Simulation summary

According to r2SCAN+rVV10, C7H15N3O5 in P21, monoclinic has a CBM effective mass of 8.90 m₀.
According to DFT (r2SCAN), CoNi2Pd in P4/mmm has a reflectivity (450 nm) of 65 %, a reflectivity (550 nm) of 69 %, a reflectivity (633 nm) of 75 % and a reflectivity (650 nm) of 76 %.
According to DFT (r2SCAN), TlScMo2O8 in P-3m1, trigonal has an occupation n_4d per Mo atom of 3.4, a Mo 4d-band center vs. VBM (occupied states) of -3.60 eV, an occupation n_2p per O atom of 4.8 and an O 2p-band center vs. VBM (occupied states) of -1.89 eV.
At the DFT (r2SCAN) level, Sc2Mn17C2 in C2/m, monoclinic shows a mean atomic volume of 13.9 Å^3/atom.
At the r2SCAN+U level, CrPaRuO6 in P-31c, trigonal shows a net magnetization of 0.11 Bohr magnetons per atom.
At the DFT (r2SCAN) level, YSeS in Immm, orthorhombic shows an electron DOS effective mass of 2.3 m₀, an effective density of states for electrons at T = 300 K of 8.6e+19 cm^-3, a ΔE to next CB of 1.32 eV, an effective mass of holes of 1.3 m₀, a density of states effective mass of holes of 2.3 m₀ and a valence-band effective DOS at 300 K of 8.7e+19 cm^-3.
According to DFT (r2SCAN), CoFeRhS4 in P4122, tetragonal has an occupation n_3p per S atom of 4.7 and a centroid of the occupied S 3p PDOS (E_F = 0) of -3.92 eV.
According to DFT (r2SCAN), BaSrCu2As4 in Amm2 has an occupation n_5p per Ba atom of 6.0, a centroid of the occupied Ba 5p PDOS (E_F = 0) of -13.40 eV, an occupation n_3d per Cu atom of 9.7, a centroid of the occupied Cu 3d PDOS (E_F = 0) of -3.21 eV, an occupation n_4s per As atom of 1.8 and a centroid of the occupied As 4s PDOS (E_F = 0) of -10.88 eV.
According to DFT (r2SCAN), Ba2AgAu2 in P4/mbm has a mean Ba Bader volume of 27.8 Å^3, a mean Ag Bader volume of 34.5 Å^3 and a mean Au Bader volume of 32.7 Å^3.
According to r2SCAN+U shifted to the HSE06 gap, RbMnHP3O10 in C2, monoclinic has a direct absorption onset at α = 1 μm⁻¹ of 3.24 eV, a calculated E_onset − E_g of 0.39 eV, a direct absorption onset at α = 10 μm⁻¹ of 6.58 eV, a direct optical absorption coefficient α at λ = 589 nm of 0.00 per μm and an ideal solar cell efficiency η (thickness L = 0.5 μm, direct absorption) of 2.9 %.
According to DFT (r2SCAN), ScPdSb in P63mc, hexagonal has a mean Sc Bader volume of 11.8 Å^3, a mean Pd Bader volume of 22.1 Å^3 and a mean Sb Bader volume of 27.3 Å^3.
According to DFT (r2SCAN), Sr2Pd2Sn in C2/c, monoclinic has a CIE 1976 lightness of 79, a CIE a* of -1, a CIELAB b* of 9 and a CIELAB chroma of 9.
At the r2SCAN+rVV10 level, Cs3LaCl6 in C2/c, monoclinic shows a Cl 3p-band center vs. VBM (occupied states) of -0.82 eV.
According to r2SCAN+rVV10, C12H11N3 in P21, monoclinic has an occupation n_2p per C atom of 2.8, a C 2p-band center vs. VBM (occupied states) of -4.85 eV, an occupation n_1s per H atom of 0.7, a H 1s-band center vs. VBM (occupied states) of -6.07 eV, an occupation n_2p per N atom of 3.1 and a N 2p-band center vs. VBM (occupied states) of -5.20 eV.
According to DFT (r2SCAN), Tl2SrCr2O8 in R-3m, rhombohedral has an occupation n_6s per Tl atom of 1.8, a Tl 6s-band center vs. VBM (occupied states) of -2.21 eV, an occupation n_6p per Tl atom of 0.5, a Tl 6p-band center vs. VBM (occupied states) of -3.26 eV, an occupation n_3d per Cr atom of 3.9 and a Cr 3d-band center vs. VBM (occupied states) of -3.88 eV.
According to DFT (r2SCAN), RuP3O9 in P-1, triclinic has an occupation n_4d per Ru atom of 6.2, a Ru 4d-band center vs. VBM (occupied states) of -2.24 eV, an occupation n_3p per P atom of 1.0, a P 3p-band center vs. VBM (occupied states) of -7.77 eV, an occupation n_2p per O atom of 4.7 and an O 2p-band center vs. VBM (occupied states) of -5.47 eV.
According to r2SCAN+rVV10, K4HgSb2 in R-3m, rhombohedral has a mean K Bader volume of 27.1 Å^3, a mean Hg Bader volume of 48.2 Å^3 and a mean Sb Bader volume of 67.9 Å^3.
According to DFT (r2SCAN), V3Cr3B4 in Amm2, orthorhombic has an unscreened free-electron (Drude) plasma energy of 3.51 eV, a lowest unscreened intraband plasma energy over electric-field directions of 3.44 eV, a solar absorptance at zero transmittance of 41 %, a visible light transmittance of a 10 nm film of 18 %, a width of the hyperbolic region of 0.00 eV and an absorptive part ε_2 of the interband dielectric function averaged from 800 to 2500 nm of 43.
According to DFT (r2SCAN), Ti4SbN2S in P-6m2, hexagonal has an occupation n_3d per Ti atom of 2.8, a centroid of the occupied Ti 3d PDOS (E_F = 0) of -2.81 eV, an occupation n_5s per Sb atom of 1.6, a centroid of the occupied Sb 5s PDOS (E_F = 0) of -10.21 eV, an occupation n_5p per Sb atom of 3.5 and a centroid of the occupied Sb 5p PDOS (E_F = 0) of -3.86 eV.
At the DFT (r2SCAN) level, Sr2AuZn3Ge4 in P-4m2, tetragonal shows a reflectivity (450 nm) of 53 %, a reflectivity (550 nm) of 48 %, a reflectivity (633 nm) of 46 % and a reflectivity (650 nm) of 47 %.
According to r2SCAN+rVV10, BaH2S8 in P-1, triclinic has a mean atomic volume of 22.9 Å^3/atom.
At the DFT (r2SCAN) level, Ti2VAg in P4/mmm shows an average QTAIM charge of Ti of 0.82 e, an average QTAIM charge of V of -0.57 e and an average QTAIM charge of Ag of -1.08 e.
At the DFT (r2SCAN) level, Zr4PtCu in Cmmm, orthorhombic shows a CIE 1976 lightness of 82, a CIE a* of 4, a CIELAB b* of -2 and a CIELAB chroma of 4.
According to hybrid DFT (HSE06), K3(SeO4)F in I4/mcm, tetragonal has a calculated VBM–CBM gap of 6.21 eV.